Calculated properties

crystal & symmetry & system & functional & theoretical widest gap near the Fermi level [eV] & theoretical gap between filled and empty levels [eV] \\
\hline
HgZnS2 & P63mc & neutral S vacancy (next to 1 Hg and 3 Zn), 32-atom cell & HSE06@PBE & 1.634 & 1.634 \\